Compound	Space group	Case	Functional	Remark	Result
HfCl4 adsorbed on TiN(111), with a full layer of O in the places of the next N	-	coverage 1.08 per nm², reacted: split into HfCl3 (on O) and Cl (on Ti), 1 Hf-Cl bond opened	vdW-DF2	not checked against measurements; an idealized termination; other products may be lower	adsorption energy with surface reaction, referenced to the gas-phase molecule (exothermic negative) -1.84 eV
am-InGaZnO₄	-	O atom (bonded to 1 In, 1 Ga and 1 Zn; 3.97 Å from the defect) at interstitial H (charge -1; as H on metal; nearest metals In at 1.8 Å, In at 2.0 Å, Ga at 2.7 Å, Zn at 2.7 Å and Zn at 3.0 Å)	LAK on r2SCAN geometries	such values missed their lab check; a learned potential made the glass; usually not the lowest form at this charge; includes a lasting rearrangement of the glass	electric quadrupole coupling constant C_Q of the O-17 nucleus 3.89 MHz
bare RuAl(110)	-	C atom (in C12H13Ru; bonded to 2 H and 2 C; one of 2 alike) of reacted (benzene)(1,3-cyclohexadiene)ruthenium (split into C12H13Ru (on Al and Ru) and H (on Ru)), coverage 1.00 per nm²	PBEsol ΔSCF on r2SCAN+rVV10 geometries	not checked against measurements; other products may be lower; the hole is probably overscreened in this small cell; a charge-transfer final state, so the main line may lie higher	core-level C 1s binding-energy shift (relative to C bonded to 2 H and 2 C in gaseous Ru(C6H6)(chd), after adding the adsorbate-free surface's work function) 0.24 eV
a-InZnO (In:Zn = 5:1)	-	O atom (neighbours Zn at 2.08 Å (which has 4 O), In at 2.09 Å (5 O), In at 2.17 Å (5 O), In at 2.37 Å (6 O)), defect-free, quenched sample 1	LAK ΔSCF on r2SCAN geometries	not checked against measurements; a learned potential made the glass	E_B(O 1s) − ⟨E_B(O 1s, defect-free film)⟩ 0.50 eV
amorphous HfO₂ film surface with an areal OH density of 6.7/nm²	-	reaction OH* + pyrrole → NC4H4* + H2O, 1.19 nm² cell	rev-vdW-DF2//r2SCAN+rVV10	r2SCAN+rVV10 missed its lab check on barriers; an approximate top, which may be no true saddle; one patch of a glass that a learned potential made	activation energy from the adsorbed state 0.53 eV; E_TS − E(separated reactants) -0.17 eV
saddle point for H migration into the Ni/Si-terminated (111) surface of NiSi	-	axes b < a < c, 1.3 H atoms/nm², between its most stable site up to 2.15 Å deep and that 2.15 to 4.3 Å deep	rev-vdW-DF2	-	H vibrational frequency (lower of two transverse modes, frozen lattice) 821 cm-1; vibrational wavenumber of H in the frozen host (upper of two modes normal to the path) 1992 cm-1
reaction cyclo[CCCCHCH]* → CCHCHCC* on Sc/Si-terminated ScSi(010) (axes c < a < b)	-	-	RPBE//rev-vdW-DF2	not checked against measurements	reaction energy relative to isolated adsorbed species, without coadsorbate interactions 0.90 eV
bilayer of α-In2Se3-type Ga2Se3 (fourfold side down) on α-In2Se3-type Ga2Se3 (fourfold side up) sliding from AcBbA BcCaB to AcBbA CaAbC stacking	-	sites lettered from the bottom, anions in capitals	optB86b-vdW	not checked against measurements; sensitive to the choice of valence shells	interlayer BE 18.97 meV/Å^2; τ_max for interlayer sliding 290 MPa
removal of one neutral oxygen atom from gaseous SnOCl₂⁻ to leave SnCl₂⁻	-	-	ωB97M-V//ωB97X-D3(BJ)	not checked against measurements	E_diss at 0 K 3.66 eV
*C₆H₆ + *O → *cyclo[CCHCHCHCHCH] + *OH on the (110) facet of W	-	-	rev-vdW-DF2	-	TS C···H distance (bond cleavage) 1.58 Å; length of the forming H-O bond in the transition state 1.16 Å; magnitude of the TS imaginary frequency with the slab atoms held fixed 1080 cm-1; Q_ads^TS (Bader, net) -1.93 e; zero-point energy correction to the forward activation energy -0.12 eV
the aqueous equilibrium [TeO(OH)5]⁻ + C6H6O2 ⇌ [TeO(C6H4O2)(OH)3]⁻ + 2 H2O	-	ligand, in any protonation state: catecholate	ωB97M-V/C-PCM//B3LYP-D4 with no outer waters	not checked against measurements, and ωB97M-V/SMD's mean absolute error on binding constants is 8.1 log units	log10(K_eq) at T = 25 °C 6.0
bond-breaking step that turns adsorbed AlHI₂ into adsorbed AlI₂ plus hydrogen adatom on Al/Ir-terminated IrAl(110)	-	-	rev-vdW-DF2	this method missed its lab check; a bond is so stretched that an adsorbate may be little more than its pieces	activation energy from the adsorbed reactant 0.18 eV
second intermediate in the aqueous cleavage of the Ge-H bond of GeH(GeH3)2-H (a cluster model of germanium) by OH⁻	-	2 further explicit waters, etchant at 1 mol/L, associative path; at this point: with the bond broken and a new group on the center	ωB97M-V/SMD//B3LYP-D4	-	net atomic charge of the germanium centre from intrinsic atomic orbitals 0.57 e; IAO partial charge of the leaving hydrogen atom -0.62 e; WBI of the newly formed Ge–O bond 0.75
amorphous Al₂O₃ film surface with an areal OH density of 7.2/nm²	-	MoO2Cl2 adsorbed on a full inhibitor layer of tris(dimethylamino)(methyl)silane (bound by SiMe(NMe2)3 + H* → SiC5H15N2* + C2H7N; 1.8 per nm²), 1.11 nm² cell	optB88-vdW//r2SCAN+rVV10	not checked against measurements; one patch of a glass that a learned potential made; the slab has a lower form	adsorption energy of the intact molecule, negative when bound -1.28 eV
parallel bilayer of Bi2Se3 on InSe in AbbA CaBcA stacking	-	sites lettered from the bottom, anions in capitals, strained to a common lattice	r2SCAN+rVV10	not checked against measurements	VB maximum position w.r.t. the vacuum above the slab (at 0.12 of the Γ→K segment) -5.831 eV; share of the VBM partial charge density in layer 1 from the bottom 56 %; share of the VBM partial charge density in layer 2 from the bottom 44 %; Γ-point CB edge position vs. top vacuum level -4.795 eV; contribution of layer 1 from the bottom to the conduction band minimum 9 %; contribution of layer 2 from the bottom to the conduction band minimum 91 %
cubic diamond (carbon)	-	aluminum-nitrogen pair (AlC–NC), charge 0, atom: C with 3 C at 1.50 to 1.51 Å and 1 Al at 1.76 Å, 1.8 Å from the defect	HSE06 ΔSCF on r2SCAN geometries	such values missed their lab check	E_B(C 1s) − E_B(C 1s, perfect crystal) -2.28 eV
2H-molybdenum(IV) sulfide	P6₃/mmc	oxygen-hydrogen pair (O_{S}–Hᵢ), 2H polytype, at the measured lattice, charge +1, C3v symmetry	r2SCAN	-	length of the defect's H-O bond 0.974 Å; total spin magnetic moment 0 μB
reaction Ti(CH3CH(CH3)O)2* + H* → Ti(CH3CH(CH3)O)* + CH3CH(CH3)OH* on Si-terminated C54-TiSi2(111)	-	-	optB88-vdW//rev-vdW-DF2	the same calculation in rev-vdW-DF2 missed its lab check; the saddle is only one stage's, and another may be higher; DFT didn't follow the whole path	energy barrier measured from the isolated adsorbed reactants 1.31 eV
gaseous ZrCpCl2	-	name: dichloro(cyclopentadienyl)zirconium	ωB97M-V without VV10//ωB97X-D3(BJ)	not checked against measurements	orientationally averaged static electronic polarizability 17.8 Å^3
gaseous Sn(NHMe)4	-	name: tetrakis(methylamido)tin	r2SCAN-D4//ωB97X-D3(BJ)	not checked against measurements	vertical ionization potential 7.30 eV; first adiabatic ionization energy 7.27 eV; electron affinity (adiabatic) 0.39 eV; vertical detachment energy of the anion 1.42 eV
3-hexyne adsorbed on bare Co(0001)	-	coverage 0.68 per nm², intact	r2SCAN+rVV10	-	surface distortion energy 0.13 eV; distortion energy of the adsorbate, E_dist,ads 3.17 eV; interaction energy of adsorbate and substrate frozen in their adsorbed geometries -6.47 eV; non-local dispersion part of the adsorption energy -0.64 eV
AbA CbC-stacked heterobilayer of Janus H-MoSTe (S-Mo-Te from bottom to top) on MoSe₂	-	sites lettered from the bottom, anions in capitals, strained to a common lattice	rev-vdW-DF2 with spin-orbit coupling	not checked against measurements	valence-band maximum (VBM) at Γ vs. vacuum above the slab -3.905 eV; share of the VBM partial charge density in layer 1 from the bottom 54 %; share of the VBM partial charge density in layer 2 from the bottom 46 %; energy of the conduction band bottom at 0.56 of the Γ-to-K line with the top-side vacuum level set to zero -3.533 eV; contribution of layer 1 from the bottom to the conduction band minimum 4 %; contribution of layer 2 from the bottom to the conduction band minimum 96 %
clean InP(001) with the (2×4) mixed-dimer reconstruction	-	reaction H2O(g) → OH* + H* (dissociative adsorption; OH goes to the In atom and H to the P atom) at the two atoms of one dimer (bare In and bare P), 2.77 nm² cell	transition-state theory on r2SCAN+rVV10	this method missed its lab check on barriers	log₁₀ of the rate of crossing the barrier from the gas, per free site, in s⁻¹, at p = 1 Torr and T = 400 °C 1.3; log₁₀ of the rate of crossing the barrier from the gas, per free site, in s⁻¹, at p = 1 Torr and T = 550 °C 1.6; log₁₀ of the rate of crossing the barrier from the gas, per free site, in s⁻¹, at p = 1 Torr and T = 700 °C 1.8; log₁₀ of the first-order rate constant for reaction from the adsorbed state, in s⁻¹, at 400 °C 6.8; log₁₀ of the first-order rate constant for reaction from the adsorbed state, in s⁻¹, at 550 °C 7.8; log₁₀ of the first-order rate constant for reaction from the adsorbed state, in s⁻¹, at 700 °C 8.5
HNMe2 adsorbed on GaN(0001), with OH on three in four of the top Ga atoms and H2O on the rest	-	coverage 0.95 per nm², intact	RPBE-D3//r2SCAN+rVV10	not checked against measurements; the slab has an unscreened polarization field; the surface is metastable, as it has a lower form; at best metastable, as a reacted form is lower in r2SCAN+rVV10	adsorption energy, negative when adsorption is favourable -0.69 eV